Task: estimate the PET-OMat-S (machine-learned potential) result for tetragonal Zr-Ni-Li-Ag compound Zr₄Ni₄LiAg (P4/mnc).
Answer: compression modulus 114 GPa

Q: What does SevenNet-0 (machine-learned potential) give for rhombohedral Ga₇P₅Sb₂ (R3m)?
A: The compression modulus is 61 GPa.

Q: What does r²SCAN give for cubic nickel gold carbide Ni₃AuC (Pm3̄m)?
A: The compression modulus is 222 GPa.

Task: estimate the PET-MAD-S 1.6+D3(BJ) (machine-learned potential) result for triclinic InSeCl₇ (P1).
Answer: compression modulus 11 GPa

Task: estimate the PET-OMat-S+D3(BJ) (machine-learned potential) result for FeSCl7 (P1).
Answer: compression modulus 11 GPa

Task: estimate the PET-OMAD-S (machine-learned potential) result for TiAl6 (C2/m).
Answer: compression modulus 87 GPa

Q: What does SevenNet-l3i5 (machine-learned potential) give for trigonal chromium iron cobalt nitride Cr₂FeCo₉N₃ (P3̄m1)?
A: The compression modulus is 170 GPa.

Task: estimate the r²SCAN result for tetragonal Ti-Mo-Al compound Ti₃Mo₂Al (P4/mmm).
Answer: compression modulus 152 GPa

Q: What does SevenNet-0 (machine-learned potential) give for Cu3Ag2In (C2) (remark: doubtful: it relaxed to a cell whose proportions differ from the given one's by over 8%)?
A: The compression modulus is 100 GPa.

Task: estimate the HSE12s result for L12 Cu₃Pd (Pm3̄m).
Answer: compression modulus 130 GPa

Q: What does MACE-MPA-0 (machine-learned potential) give for monoclinic lead lanthanum tantalum oxide Pb₂LaTaO₆ (C2/m)?
A: The compression modulus is 105 GPa.

Task: estimate the HISS+SOC result for tetragonal Hf₃GeO₈ (I4̄2m) (lattice parameters set to Hf₃SiO₈ values).
Answer: compression modulus 266 GPa

Q: What does PET-MAD-S 1.6 (machine-learned potential) give for monoclinic AuZnPd₂Pt₄Mg₈ (P2/m)?
A: The compression modulus is 95 GPa.

Task: estimate the MACE-MPA-0 (machine-learned potential) result for monoclinic Pt-Mn-Al compound Pt₆Mn₅Al (C2/m) (remark: not the ground state).
Answer: compression modulus 157 GPa

Task: estimate the MACE-MPA-0 (machine-learned potential) result for rhombohedral sodium lithium lead chloride NaLiPb₂Cl₆ (R3).
Answer: compression modulus 18 GPa

Task: estimate the PET-OMat-S (machine-learned potential) result for Ta2Nb3Ti2 (R-3m).
Answer: compression modulus 147 GPa